First-principles data

| crystal | case | method | remark | result |
|---|---|---|---|---|
| Al-doped cubic ZnS (F-43m) with 1.56% of the Zn sites substituted (4.0×10²⁰ cm⁻³) | periodically repeated neutral dopants, lattice constants fixed at the undoped r2SCAN values, no SOC | r2SCAN meta-GGA | the same calculation in HSE06 missed its lab check | calculated Eg(doped) − Eg(undoped), taken between host-like band edges -0.012 eV |
| rutile GeO₂:Sn (P42/mnm) with Sn_Ge on 2.08% of Ge sites, 7.5×10²⁰ cm⁻³ | periodically repeated neutral dopants, lattice constants fixed at the undoped r2SCAN values, no SOC | r2SCAN meta-GGA | the same calculation in HSE06 missed its lab check | calculated Eg(doped) − Eg(undoped), taken between host-like band edges 0.049 eV |
| anatase TiO2 (I41/amd) with Sn on 1.56% of the Ti sites (4.6×10²⁰ cm⁻³) | periodic array of neutral dopants, at the undoped r2SCAN lattice, no spin-orbit coupling | LAK on r2SCAN geometries | the same calculation in HSE06 missed its lab check | calculated Eg(doped) − Eg(undoped), taken between host-like band edges 0.029 eV |
| P-4m2 Si₃Ge with 7.5×10²⁰ V atoms/cm³ occupying 2.08% of the Si positions | chemically ordered alloy, supercell of neutral dopants, mm2 dopant site with 2 Si and 2 Ge nearest neighbors, lattice constants from undoped r2SCAN, SOC not included | HSE06 on r2SCAN geometries | not checked against measurements; another form is close in energy, and other methods may prefer it; other states lie between the host-like edges | calculated Eg(doped) − Eg(undoped), taken between host-like band edges 0.227 eV; calculated doped-supercell band gap (filled to empty bands, sampled k-points) 0.818 eV |
| MgZnO2 (Pmc21) with In on 3.12% of the Mg sites (6.6×10²⁰ cm⁻³) | ordered alloy, periodic array of neutral dopants, at the undoped r2SCAN lattice, no spin-orbit coupling | TASK on r2SCAN geometries | the same calculation in HSE06 missed its lab check | calculated Eg(doped) − Eg(undoped), taken between host-like band edges -0.252 eV |
| SiGe (F-43m) with O on 1.56% of the Ge sites (3.7×10²⁰ cm⁻³) | ordered alloy, periodic array of neutral dopants, at the undoped r2SCAN lattice, site symmetry mm2, no spin-orbit coupling | LAK on r2SCAN geometries | not checked against measurements; other states lie between the host-like edges | calculated Eg(doped) − Eg(undoped), taken between host-like band edges 0.000 eV |
| cubic In₂O₃ (space group Ia-3) in which P replaces 3.12% of the In atoms (9.5×10²⁰ cm⁻³) | periodic supercell, dopant charge state q = 0, site next to 6 O, undoped r2SCAN cell parameters, site point group 2, SOC not included | TASK on r2SCAN geometries | the same calculation in HSE06 missed its lab check | calculated Eg(doped) − Eg(undoped), taken between host-like band edges -0.144 eV |